crystal  symmetry  functional  compression modulus [GPa]
BiSr₃As  #59  r2SCAN+rVV10  35